OsAl in Pm-3m, self-supporting film (orientation (110), thickness 4.03 nm), number of atomic layers: 19, T: 300 K, transport axis: [1-10]
functional: RPBE on rescaled r²SCAN geometries
remark: not checked against measurements
ballistic Landauer conductance per width: 46.8 G₀/nm
specific ballistic conductance Gb/A: 0.890 ×10¹⁵ S/m²
(G_bal/A)/(G_bal/A)_bulk: 0.668
conductivity ratio σ/σ_bulk assuming equal, constant relaxation times: 0.530

MoP in P-6m2, self-supporting film (orientation (11-20), thickness 1.13 nm), 7 atomic planes, ordered array of 5.6 F adatoms per nm² on the upper surface, at 300 K, current flow in the [0001] direction
functional: RPBE on rescaled r²SCAN geometries
remark: not checked against measurements; functionals differ widely on its moments
conductance per unit width in the ballistic limit (Fermi energy shifted by -0.2 eV): 9.07 G₀/nm
conductance per unit width in the ballistic limit (Fermi energy shifted by -0.1 eV): 7.52 G₀/nm
conductance per unit width in the ballistic limit (Fermi energy shifted by +0.1 eV): 8.40 G₀/nm
conductance per unit width in the ballistic limit (Fermi energy shifted by +0.2 eV): 7.02 G₀/nm

Pt2Si in I4/mmm, self-supporting film (orientation (001), thickness 0.7 nm), thickness 5 atomic layers, two Si-terminated surfaces, T = 300 K, I ∥ [010]
functional: RPBE on rescaled r²SCAN geometries
remark: not checked against measurements
ballistic Landauer conductance per width: 5.68 G₀/nm
specific ballistic conductance Gb/A: 0.626 ×10¹⁵ S/m²
(G_bal/A)/(G_bal/A)_bulk: 1.28
conductivity ratio σ/σ_bulk assuming equal, constant relaxation times: 0.790

Ru2Al3 in I4/mmm, self-supporting film (orientation (110), thickness 1.09 nm), number of atomic layers: 5, T: 300 K, transport axis: [1-1-1]
functional: RPBE on rescaled r²SCAN geometries
remark: not checked against measurements
conductance per unit width in the ballistic limit (Fermi energy shifted by -0.2 eV): 4.64 G₀/nm
conductance per unit width in the ballistic limit (Fermi energy shifted by -0.1 eV): 4.47 G₀/nm
conductance per unit width in the ballistic limit (Fermi energy shifted by +0.1 eV): 5.29 G₀/nm
conductance per unit width in the ballistic limit (Fermi energy shifted by +0.2 eV): 5.41 G₀/nm

IrSi in Pnma, self-supporting film (orientation (001), thickness 1.88 nm), 24 atomic layers thick, terminated on each side by Si 0.89 Å above the next Ir plane before relaxation, current in the [010] direction at 300 K
functional: RPBE on rescaled r²SCAN geometries
remark: not checked against measurements
ballistic Landauer conductance per width: 15.1 G₀/nm
specific ballistic conductance Gb/A: 0.615 ×10¹⁵ S/m²
(G_bal/A)/(G_bal/A)_bulk: 0.910
conductivity ratio σ/σ_bulk assuming equal, constant relaxation times: 0.747

Al3Ir in P63/mmc, self-supporting film (orientation (0001), thickness 3.1 nm), 24-atomic-layer slab, Al-terminated on both sides, unrelaxed spacing of 1.32 Å to the subsurface Al/Ir layer, T = 300 K, transport along [11-20]
functional: RPBE on rescaled r²SCAN geometries
remark: not checked against measurements
conductance per unit width in the ballistic limit (Fermi energy shifted by -0.2 eV): 12.3 G₀/nm
conductance per unit width in the ballistic limit (Fermi energy shifted by -0.1 eV): 12.3 G₀/nm
conductance per unit width in the ballistic limit (Fermi energy shifted by +0.1 eV): 12.1 G₀/nm
conductance per unit width in the ballistic limit (Fermi energy shifted by +0.2 eV): 11.7 G₀/nm

Ta2N in P-3m1, self-supporting film (orientation (10-10), thickness 1.24 nm), atomic layers: 14, termination: Ta on both faces, as-cut spacing to next Ta layer: 0.89 Å, temperature: 300 K, transport direction: [1-210]
functional: RPBE on rescaled r²SCAN geometries
remark: not checked against measurements; functionals differ widely on its moments
ballistic Landauer conductance per width: 9.49 G₀/nm
specific ballistic conductance Gb/A: 0.586 ×10¹⁵ S/m²
(G_bal/A)/(G_bal/A)_bulk: 0.863
conductivity ratio σ/σ_bulk assuming equal, constant relaxation times: 0.422

OsSi in Pm-3m, self-supporting film (orientation (110), thickness 2.91 nm), number of atomic layers: 14, T: 300 K, transport axis: [001]
functional: RPBE on rescaled r²SCAN geometries
remark: not checked against measurements
ballistic Landauer conductance per width: 20.6 G₀/nm
specific ballistic conductance Gb/A: 0.542 ×10¹⁵ S/m²
(G_bal/A)/(G_bal/A)_bulk: 1.19
conductivity ratio σ/σ_bulk assuming equal, constant relaxation times: 0.844

CuAl2 in I4/mcm, self-supporting film (orientation (100), thickness 1.1 nm), 11-layer slab, Al-terminated on both sides, outermost Al–Al interlayer spacing 1.09 Å before relaxation, ordered N adlayer on the top surface at 3.5 atoms/nm², transport along [001] at 300 K
functional: r2SCAN
remark: not checked against measurements; partly reconstructed from the ideal cut
ballistic Landauer conductance per width: 8.53 G₀/nm
specific ballistic conductance Gb/A: 0.601 ×10¹⁵ S/m²
(G_bal/A)/(G_bal/A)_bulk: 0.539
conductivity ratio σ/σ_bulk assuming equal, constant relaxation times: 0.280
ballistic conductance relative to the clean film along the same crystal direction: 0.641

Al2Sc in Fd-3m, self-supporting film (orientation (110), thickness 0.62 nm), thickness 5 atomic layers, two Al-terminated surfaces, T = 300 K, I ∥ [1-10]
functional: RPBE on rescaled r²SCAN geometries
remark: not checked against measurements; functionals differ widely on its moments
conductance per unit width in the ballistic limit (Fermi energy shifted by -0.2 eV): 4.50 G₀/nm
conductance per unit width in the ballistic limit (Fermi energy shifted by -0.1 eV): 5.16 G₀/nm
conductance per unit width in the ballistic limit (Fermi energy shifted by +0.1 eV): 3.53 G₀/nm
conductance per unit width in the ballistic limit (Fermi energy shifted by +0.2 eV): 3.35 G₀/nm

Ta2Si in I4/mcm, self-supporting film (orientation (110), thickness 1.16 nm), 11 atomic layers thick, terminated on each side by Ta 0.75 Å above the next Si plane before relaxation, current in the [1-1-1] direction at 300 K
functional: RPBE on rescaled r²SCAN geometries
remark: not checked against measurements
ballistic Landauer conductance per width: 8.67 G₀/nm
specific ballistic conductance Gb/A: 0.572 ×10¹⁵ S/m²
(G_bal/A)/(G_bal/A)_bulk: 1.29
conductivity ratio σ/σ_bulk assuming equal, constant relaxation times: 1.10

Pt in Fm-3m, free-standing 0.68 nm thick (111) film, 3 atomic layers, with 7.5 Cl atoms/nm² adsorbed in an ordered layer on the top face, 300 K, current along [1-21]
functional: r²SCAN on rescaled PBEsol geometries
remark: not checked against measurements; the adsorbed atoms are so close that they probably repel and overlap
conductance per unit width in the ballistic limit (Fermi energy shifted by -0.2 eV): 13.3 G₀/nm
conductance per unit width in the ballistic limit (Fermi energy shifted by -0.1 eV): 14.2 G₀/nm
conductance per unit width in the ballistic limit (Fermi energy shifted by +0.1 eV): 12.3 G₀/nm
conductance per unit width in the ballistic limit (Fermi energy shifted by +0.2 eV): 11.1 G₀/nm